compound, case, functional, remark, ground-state Bader charge of Ta [e]
"H/Ru(0001) (1 ML, fcc hollow)", "Ta atom (in C10H31N5Ta, which has no bond to the surface; bonded to 5 N) of reacted Ta(NMe2)5 (turned into C10H31N5Ta (with H from the slab, with no bond to the surface)), at a coverage of 0.99/nm²", r²SCAN on r²SCAN+rVV10 geometries, other products may be lower, 2.50